a mean-field microkinetic model on RPBE//rev-vdW-DF2 (worse than guessing on published processes) gives the Ru(dmpd)2/purge/H₂O/purge cycle for thermal ALD of Ru on Ru(101̄5) (doses: 10 Pa for 2 s then 100 Pa for 10 s, with 5 s purges, dmpd: 2,4-dimethylpentadienyl) (remark: this model missed its lab check; every site acts as a step edge in the model; the precursor already loosens a ligand as it lands; the model has no sink for the precursor's carbon, so any that stays limits growth; no growth of Ru; that may be false, as this functional puts deposition too far uphill) a net Ru growth per cycle (300 °C) of 0.11 atoms/nm².
ωB97M-V/SMD//B3LYP-D4 predicts that the aqueous oxidation of the Si-H bond in SiF₃-H by H₂O₂ with HCl (3 additional explicit water molecules, 1 M preassociated etchant, stepwise oxidation) (remark: this method missed its lab check) has a gas-phase electronic part of the Gibbs energy barrier at 25 °C of 110.4 kJ/mol, a continuum solvation part of the Gibbs energy barrier at 25 °C of -63.8 kJ/mol, a zero-point part of the Gibbs energy barrier at 25 °C of -0.5 kJ/mol, a thermal enthalpy part of the Gibbs energy barrier at 25 °C of -0.2 kJ/mol and an entropic (-TΔS) part of the Gibbs energy barrier at 25 °C of 50.1 kJ/mol.
r2SCAN on HSE06 geometries predicts that Al on Hf's site next to F on O's site in HfZrO4 in Pc (polar orthorhombic phase, Hf and Zr in alternate (001) planes, charge +1, spin 1/2, on the O site with 2 Hf and 1 Zr at a mean 2.11 Å, about C1 symmetry, nucleus: Al with 5 O at 1.84 to 1.96 Å, part of the defect, 1.96 Å from the atom with the most spin) (remark: a lower, rearranged state exists) has a net spin on the atom (in its Voronoi cell) of -0.009 electrons.
HISS predicts that W on Ge's site in rutile GeO2 in P42/mnm (net spin 1 μB at charge +1 and 2 μB at charge 0) (remark: such values missed their lab check) has a vertical emission energy if radiative (electron capture at charge +1) of 0.26 eV, a vertical photoionization energy (electron release from charge 0) of 2.13 eV, a vertical emission energy if radiative (hole capture at charge 0) of 2.91 eV and a vertical photoionization energy (hole release from charge +1) of 4.78 eV.
rev-vdW-DF2 gives CH₃CH₂CH_ads on rhodium (100) a shortest bond from adsorbate C to surface Rh of 2.04 Å, a shortest bond from adsorbate H to surface Rh of 1.91 Å, a longest C-H bond length within the adsorbate of 1.25 Å and a longest C-C bond length within the adsorbate of 1.53 Å.
r2SCAN+rVV10 predicts that the etch reaction MnCl2(s) + 2 C2H6(g) → Mn(C2H5)2(g) + 2 HCl(g) of bulk MnCl₂ crystal in R-3m has an overall reaction energy per atom removed of 7.00 eV.
ωB97M-V//ωB97X-D3(BJ) gives the gas-phase ligand-exchange reaction WO₂Cl₂ + BBr₃ → WO₂BrCl + BBr₂Cl (remark: not checked against measurements) a transition-state enthalpy at 298 K (relative to the separated reactants, singlet path, step 1 of 2) of 30.6 kJ/mol.
RPBE//rev-vdW-DF2 gives the reaction SiH2Cl2* → SiH2Cl* + Cl* on Si-terminated tetragonal WSi2(112) precovered with 8.0 Cl per nm² (1.24 nm² cell) (remark: the layer has a lower arrangement that the search missed; the barrier may be too high, as the path starts above the reactants' lowest state; the surface itself rearranges; counts from the reactant's rearranged layer; the top may be too high, as its layer is in a higher form than the reactant's; may include a further rebuilding of the surface) an energy of the transition state relative to the gas-phase reactant of 3.34 eV and an energy of the transition state less that on the clean surface, both relative to the gas of 2.56 eV.
HSE06 on r2SCAN geometries gives an In atom (bonded to 5 O; to 6 O without the defect; 2.06 Å from the defect) at an O vacancy (charge +2; the missing O was bonded to 4 In; nearest metals In at 2.1 Å, In at 2.3 Å, In at 2.5 Å, In at 2.6 Å and In at 3.3 Å) in amorphous In-Zn-O with In:Zn = 2:1 (remark: such values missed their lab check, which had only other elements; a learned potential made the glass) a quadrupole coupling C_Q of ¹¹⁵In of 175 MHz.
r²SCAN gives an O atom (neighbours Zn at 1.94 Å (which has 4 O), In at 2.05 Å (4 O), In at 2.12 Å (5 O); 2.82 Å from the defect) at an O vacancy with one H 3.2 Å away (charge 0; as H on metal; the missing O was bonded to 2 Ga and 1 Zn; the metals nearest to the vacant site are Ga at 1.8 Å, In at 1.9 Å, Zn at 1.9 Å, Ga at 3.2 Å and Ga at 3.3 Å) in amorphous InGaZnO_x (In/Ga/Zn molar ratio 2/1/1) (remark: a learned potential made the glass; this form is never the stable one in HSE06) a net s spin on the atom (in its PAW sphere) of 0.008 electrons and a net p spin on the atom (in its PAW sphere) of 0.085 electrons.
r2SCAN+rVV10//rev-vdW-DF2 predicts that the reaction SiH₃N(CH₃)₂* → N(CH₃)₂* + SiH₃* on the Co/Si termination of CoSi(100) precovered by CH₂CHCH₂ at 3.4 per nm² (1.17 nm² surface supercell) (remark: the same calculation in rev-vdW-DF2 missed its lab check on clean surfaces' barriers; the layer rearranges into a higher form than its reference, and a lower one may exist; only an estimate, as no saddle converged; the slab's lower magnetic state isn't used) has an energy of the transition state relative to the gas-phase reactant of 0.41 eV and an energy of the transition state less that on the clean surface, both relative to the gas of 1.64 eV.
transition-state theory with Eckart tunneling on ωB97M-V//ωB97X-D3(BJ) gives the gas-phase ligand-exchange reaction MoO₂Cl₂ + GeH₄ → MoH(O)₂Cl + GeH₃Cl (remark: not checked against measurements) a log10 of the reaction probability per collision (100 °C, high-pressure limit) of -21.0, a log10 of the reaction probability per collision (200 °C, high-pressure limit) of -17.4, a log10 of the reaction probability per collision (300 °C, high-pressure limit) of -15.0 and a log10 of the reaction probability per collision (400 °C, high-pressure limit) of -13.4.